Within PBE+D3, tin incorporated on the aluminum sublattice (SnAl) in GaAlAs2 (P-4m2, No. 115) (+2% biaxial strain in the (001) plane, 1/8 doping) is found to have a calculated largest energy gap near the Fermi level of 0.455 eV and a calculated occupied-unoccupied gap of 0.000 eV.